Computed values

## clean Cu(111) compared with amorphous SiO2 with an OH density of 4.1 nm⁻², initial uptake of tetrakis(dimethylamido)hafnium after the inhibitor butylphosphonic acid (100 Pa; a full layer wherever it stays), precursor pressure of 10 Pa
transition-state theory on optB88-vdW//r²SCAN+rVV10 (no better than guessing on published processes) results
remark: r2SCAN+rVV10 missed its lab check on sticking probabilities; first steps on ideal surfaces, not a film's selectivity; one patch of a glass that a learned potential made; the slab has a lower form; this approach missed its lab check on selectivity; uptake on Cu(111) may be too low; uptake on SiO2 is rough
lg of the substrate-to-substrate uptake rate ratio, Cu(111) divided by SiO2, T = 150 °C: -31.2
lg of the substrate-to-substrate uptake rate ratio, Cu(111) divided by SiO2, T = 250 °C: -25.3
lg of the substrate-to-substrate uptake rate ratio, Cu(111) divided by SiO2, T = 350 °C: -21.3